When As on Ga's site next to a vacancy of Ga in zinc-blende GaAs in F-43m (charge 0, spin 1/2, about C1 symmetry, nucleus: As with 3 Ga at 2.42 to 2.45 Å, 3.66 Å from the atom with the most spin) is calculated with HSE06 (remark: probably depends on the cell's size), the net unpaired spin inside the atomic Voronoi polyhedron is 0.040 electrons, the local s-channel spin population (PAW-sphere projection) is 0.004 electrons, the p contribution to the site's PAW-sphere spin magnetisation is 0.020 electrons and the d-orbital spin population in the atom's PAW sphere is 0.001 electrons.
When the Si-Si oxidation step for Si in HCl/H$_{2}$O$_{2}$/H2O solution (cluster model: Si(SiH$_{3}$)$_{2}$F-SiH$_{3}$) (extra explicit H2O: 3, etchant: 1 M and preassociated, oxidation: single-step) is calculated with ωB97M-V/SMD//B3LYP-D4 (remark: this method missed its lab check), the free energy of the pre-reaction complex with respect to the isolated reactants at 25 °C is 12.8 kJ/mol, the free-energy barrier relative to infinitely separated reactants, 2 Si-O bonds form, Si-Si breaks, O-O breaks, 2 H transfers, 25 °C is 103.4 kJ/mol and the relative Gibbs energy of the post-reaction complex (25 °C, separated reactants as zero) is -508.1 kJ/mol.
We ran HISS on H interstitial in amorphous In-Ga-Zn-O (In:Ga:Zn = 2:1:1) (E$_{F}$ at the CBM, referenced to ½H$_{2}$) (remark: a learned potential made the glass; the activation energy is too high, to judge by measurements) and found that its standard deviation among samples of the sum E$_{f}$(most stable site) + long-range E$_{m}$, charge +1 is 0.07 eV.
When the etch step (*N)2(*NH)SiF + HF(g) + NH3(g) → (*N)2SiF2 + *NH2 + NH3(g) (HF breaking the Si-N back bond (to *NH), with NH3 as the proton's relay) on amorphous Si$_{3}$N$_{4}$ surface terminated with 4.3 NH$_{2}$ and 4.3 NH per nm² (reacting Si: initial d(Si-F) = 1.61 Å, d(Si-N) = 1.70, 1.78, 1.82 Å, 1.70 Å bond broken, 1.16 nm² supercell) is calculated with HSE06-D3(BJ)//r2SCAN+rVV10 (remark: not checked against measurements; one patch of a glass that a learned potential made; one site of one small amorphous model; other bonds change too; the surface is metastable, as it has a lower form), the E(separated products) − E(separated reactants) at the best site found is 1.23 eV.
When a Ga atom (bonded to 4 O; 3.70 Å from the defect) at an O vacancy holding one H (charge +1; as H on metal; the missing O was bonded to 1 In and 2 Ga; nearest metals Ga at 1.6 Å, In at 2.1 Å, Ga at 2.1 Å, In at 3.5 Å and Ga at 3.7 Å) in non-crystalline In-Ga oxide of metal composition In:Ga = 1:1 is calculated with HSE06 on r2SCAN geometries (remark: such values missed their lab check; a learned potential made the glass), the ⁷¹Ga C_Q is 33.0 MHz.
We ran r2SCAN ΔSCF on r2SCAN+rVV10 geometries on a surface Al atom (bonded to F and 3 N; 1.7 Å below the adsorbate-free surface's top heavy atom; one of 3 alike) beside intact adsorbed aniline on AlN(0001) with 3/4 ML of F (1 ML = one per top-layer Al atom) (adsorbed at an areal density of 1.00/nm²) (remark: its lab check passed, but had no case like this; the slab has an unscreened polarization field; a bond of the surface opens) and found that its Al 2p3/2 XPS shift due to final-state effects, measured from the substrate's own peak is 0.41 eV.
We ran HSE06 on Sb on Si's site next to Te on Si's site in diamond cubic Si in Fd-3m (net spin 0 μB at charge +1 and 1 μB at charge 0) (remark: it has rearranged away from the named sites; depends on the cell's size; such values missed their lab check) and found that its emission linewidth at 0 K for hole capture by the 0 charge state is 0.07 eV.
We ran r2SCAN on interstitial B at the coincidence interface of Al-terminated θ-CuAl2(001) with Ti(0001) (area per solute 1.08 nm², surface cell ratio 3:15, relative rotation 15°, residual Ti strain 0.1% / -3.6%) (remark: not checked against measurements; an idealized interface, with no sites tried inside the Ti; the partner has distorted; may depend strongly on the coverage; the host has moments that may be an artifact; the interface was relaxed in a higher electronic state; a lower, rearranged form isn't counted; the conductor would break within itself first; the fracture surfaces are metastable) and found that its free-surface segregation energy from an interstitial site in bulk CuAl2 (negative if bound) (solute on the Ti fracture surface) is -2.01 eV.
When a freestanding anatase (I41/amd) TiO$_{2}$ (101) slab with 6 cation layers (2×1 supercell, non-passivated, 1 Zn_Ti and 1 V_O in each 39 Å² cell, dopants placed in the interior (middle) layers) is calculated with r2SCAN+rVV10 (remark: not checked against measurements), the ECN_av(Zn) is 4.9, the average bond length around zinc is 1.987 Å, the mean net atomic charge of Zn from Bader analysis is 1.38 e, the shortest Zn–V_O distance is 1.99 Å and the mean change of the bond vectors well away from the dopants is 0.02 Å.
When an unsupported Ø 2.05 nm nanowire with [0001] axial orientation, made of MoP in P$\bar{6}$m2 (73 atoms per unit cell, composition Mo$_{37}$P$_{36}$, T = 300 K, transport along the wire axis) is calculated with RPBE on rescaled r2SCAN geometries (remark: not checked against measurements; functionals differ widely on its moments; its moments gain little, and may vanish with more k-points), the ballistic-limit conductance (chemical potential shift Δμ = -0.2 eV) is 21.3 G₀, the ballistic-limit conductance (chemical potential shift Δμ = -0.1 eV) is 17.7 G₀, the ballistic-limit conductance (chemical potential shift Δμ = +0.1 eV) is 19.9 G₀ and the ballistic-limit conductance (chemical potential shift Δμ = +0.2 eV) is 17.8 G₀.
We ran r2SCAN on HSE06 geometries on the complex formed by Al on the Zr site and Cl on the O site in monoclinic ZrO$_{2}$ in P2$_{1}$/c (charge -1, spin 1/2, on the O site with 3 Zr at a mean 2.09 Å, about C1 symmetry, nucleus: Zr with 7 O at 2.05 to 2.30 Å, 3.29 Å from the atom with the most spin) and found that its net unpaired spin inside the atomic Voronoi polyhedron is 0.044 electrons.
We ran r2SCAN + T-matrix and Boltzmann transport on Se on O's site in α-Al2O3 in R-3c (charge +4, Se relaxed off the site, like an interstitial beside a vacancy, no free-carrier scattering, averaged over directions) (remark: this method missed its lab check on dopants that give free carriers; the defect's scattering is probably a little low) and found that its κ$_{lat}$(300 K) at a defect concentration of 1×10¹⁷ cm⁻³ is 39.5 W/m·K, its 300 K lattice thermal conductivity at a defect density of 1E18 cm-3 is 39.1 W/m·K, its κ$_{L}$ at room temperature with 1 × 10¹⁹ defects/cm³ is 35.7 W/m·K, its lattice thermal conductivity κ$_{L}$ (300 K, 1e20 defects/cm³) is 22.8 W/m·K and its phonon heat conductivity for 1 × 10²¹ defects per cubic centimeter at room temperature is 10.1 W/m·K.
When the TaN (32$\bar{5}$3) twin boundary (WC type) is calculated with LAK + Landauer transport (remark: the same calculation in r2SCAN missed its lab check on pure metals' clean boundaries; a lower structure may exist; sensitive to the cell, as the crystal has few channels), the area-normalized resistance is 41.0 fΩ m², the R̄ is 52.1 % and the ballistic Landauer conductance per unit area is 0.01271 ×10¹⁵ S/m².
We ran r2SCAN on Ga_Si at a 90° Si-core Shockley partial on the (0001) basal plane of SiC in P6$_{3}$mc (4H polytype, Burgers vector 1/3⟨1-100⟩, line along ⟨11-20⟩, glide plane (0001), core structure: glide set, with the single-period reconstruction, one defect per 12.3 Å of line) (remark: this method missed its lab check in Si) and found that its E$_{b}$ to the dislocation (q = -1, E$_{b}$ > 0 attractive) is 0.43 eV and its E$_{b}$ to the dislocation (q = 0, E$_{b}$ > 0 attractive) is 1.44 eV.
When the aqueous cleavage of the Ti-N bond of Ti(OH)3-NHTi(OH)3 (a cluster model of the oxidised surface of a nitride of Ti) by oxalic acid (3 additional explicit water molecules, 1 M etchant, pathway in which the metal first binds the incoming group) is calculated with r2SCAN-D4/SMD//B3LYP-D4 (remark: this method missed its lab check; includes the metal's uptake of water; the metal may hold too few waters; forms with a further bridge, which can be much lower, were left out), the free energy of the pre-reaction complex with respect to the isolated reactants at 25 °C is -60.9 kJ/mol, the free energy of the Ti–O bond-forming transition state TS1 relative to the isolated reactants at 25 °C is -39.2 kJ/mol, the free energy of intermediate 1 (bond not yet cleaved, new ligand other than water bound to the metal) at 25 °C with respect to the separated reactants is -65.4 kJ/mol, the ΔG‡(TS2) with respect to the separated reactants for Ti–O bond formation at 25 °C is -31.6 kJ/mol and the ΔG(TS3, Ti–N cleavage) vs. separated reactants at 25 °C is -72.2 kJ/mol.
When diffusion of the interstitial C along the coincidence interface of Si-terminated CoSi2(111) with β-Si3N4(0001) (4:1 supercell match, relative rotation 0°, with the strain (-1.2% and -1.2%) applied to Si$_{3}$N$_{4}$) is calculated with r2SCAN (remark: this method missed its lab check; an idealized interface; the defect's lowest form includes an antisite, and might come apart; some host atoms leave their sites in the lowest form; depends on the coverage, as the cell is narrow), the lowest activation energy for migration along the boundary minus that in the bulk is 0.10 eV and the migration barrier in the easiest direction minus the bulk's, plus the segregation energy is -0.81 eV.